Computed values

Sr2Rh, thin film exposing the (111) face, thickness: approx. 8 Å / WC / workfunction 2.4 eV
Zn2GaPN4 (space group Pmn21) / r²SCAN / bulk modulus 198 GPa